First-principles data

DFT-LDA gives the Sc-Ti compound ScTi₃ (space group #59) (remark: doubtful: it includes the strain energy of another functional's geometry) a ΔH_f of 0.07 eV/atom.
DFT-LDA predicts that the scandium lead bismuth oxide ScPb₂BiO₆ (space group #14) (remark: doubtful: it includes the strain energy of another functional's geometry) has a ΔH_f of -1.76 eV/atom.
HSE predicts that the magnesium manganese oxide Mg₃MnO₄ (space group #139) (remark: not the ground state) has a ΔH_f of -2.54 eV/atom.
optB88-vdW predicts that the barium nickel oxide BaNiO₃ (space group #186) (remark: doubtful: it includes the strain energy of another functional's geometry) has a ΔH_f of -2.01 eV/atom.